Calculated properties

At the r²SCAN level, the (10-10) La3CoAl3Sn2 surface (#189) (film 19.2 angstroms in thickness) shows a mean distance to the nearest neighbour of 2.798 Å, a distance between the film's outermost nuclei of 17.76 Å and a shortest distance between two atoms of 2.628 Å. At the HSE level, a (010) film of Ag5Cu (about 8 Å thick ({11-20} on the underlying hexagonal axes), with Au for the outermost Ag) shows a density of states within about 0.2 eV of the Fermi level of 0.226 states/eV per atom. According to GGA-PBEsol, a copper-for-nickel substitution in Hf2Ni (#140) (with 12.5% copper) has a density of states within about 0.4 eV of the Fermi level of 1.107 states/eV per atom. At the r²SCAN level, the (100) surface of FePt2Ni (I-4m2) (7.4 Å film) shows a work function of 4.86 eV. At the r²SCAN level, LaZnHfAs3 (P21/m) shows a lattice constant a of 8.074 Å, a lattice constant b of 3.972 Å and a lattice constant c of 8.933 Å. According to MACE-MPA-0 (machine-learned potential), Cs3TaO4 (I-42m) has a bulk modulus of 25 GPa. At the mTASK level, ordered SrTe0.5Se2.5 (#35) shows a hole mass (harmonic mean over directions) of 0.796 m_e and a median energy of the optical transitions of 4.890 eV. According to r²SCAN, the (110) MgSc3Ru2 surface (#123) (film 6.8 angstroms in thickness) has a density of states within about 0.2 eV of the Fermi level of 0.910 states/eV per atom. At the BEEF-vdW level, a neutral calcium-on-strontium antisite (site 2 of 2) in Sr3Ca4Zn (#123) (pure-element reservoirs, 32-atom supercell) (remark: doubtful: it includes the strain energy of another functional's geometry) shows a defect formation energy of -0.02 eV. According to MACE-MPA-0 (machine-learned potential), NiCu6 (#12) has an energy of formation of 0.00 eV/atom. At the evGW0@r2SCAN level, In2Ga3AlP4Sb2 (#8) shows a computed band gap of 0.70 eV. At the r2SCAN+D3(BJ) level, WMoS3Se (#10) (remark: doubtful) shows a mean electron mass of 0.61 m_e. According to r²SCAN, neutral carbon at an interstitial site in BaCo2B2 (#139) (pure-element reservoirs, 25-atom supercell) has a defect formation energy of 0.94 eV. At the HISS level, the (100) K2MgH3F surface (#71) (film 9.9 angstroms in thickness) shows a computed smallest direct gap of 4.546 eV. According to GGA-PBEsol, a (110)-oriented film of gallium(II) oxide (thickness ~9 Å, In replacing the outermost Ga atoms) has a work function of 4.74 eV. At the HSE level, a chlorine-for-nitrogen substitution in Hf2Zr2CN (#65) (site fraction 1/4) shows a density of states within about 0.4 eV of the Fermi level of 0.368 states/eV per atom.